| Crystal | Space group | Case | Theory | Remark | Result |
|---|---|---|---|---|---|
| orthorhombic CeZn3 | #62 | (001) facet, Ce-terminated, with Zn beneath | DFT (r2SCAN) | - | sphere-integrated magnetisation of the outermost cerium atoms 1.07 Bohr magnetons |
| Cu2MoO4 | Fddd | Cu vacancy | r2SCAN with HSE06 band edges | further charges may be stable | no. of unpaired electrons for defect charge 0 1; no. of unpaired electrons for defect charge -1 0.00 |
| monoclinic LaS2 | - | (100) facet, S-terminated, with La beneath | DFT (r2SCAN) | - | mean of the two principal surface stresses (tension positive) 2.0 N/m |
| hexagonal BaSi4O9 | #188 | oxygen vacancy, site 12l at 0.11 0.44 0.11 | hybrid DFT (HSE06) | further charges may be stable | PL band width W(300 K) for electron capture by the +1 state 0.92 eV |
| tetragonal ZrIn2 | #141 | (101) facet, In-terminated, with In, In and Zr beneath | DFT (r2SCAN) | - | work function Φ 4.1 eV |
| rhombohedral SmOF | - | substitutional nitrogen impurity at the oxygen site | hybrid DFT (HSE06) | further charges may be stable; 4f levels left out | E(2+/3+) - E_VBM 1.38 eV; E_CBM - E(2+/3+) 4.86 eV; E(0/2+) - E_VBM 2.13 eV; E_CBM - E(0/2+) 4.11 eV; E(−/0) - E_VBM 2.28 eV; E_CBM - E(−/0) 3.96 eV |
| Y1.5Sc4.5WO12 | #148 | random solid solution | hybrid DFT (HSE06) | - | calculated band gap with SOC 4.62 eV; calculated Eg^dir 4.85 eV; calculated Eg bowing factor -0.15 eV |
| Sr2Rh3IrSb4 | P-4m2 | (101) surface, ending in 2 Sr over IrSb and, on the other side, ending in RhSb over RhSb and RhSb | DFT (r2SCAN) | - | surface energy γ̄ (mean of top and bottom surfaces) 0.88 J m⁻²; mean tensile surface stress τ (in-plane average) 1.1 N/m |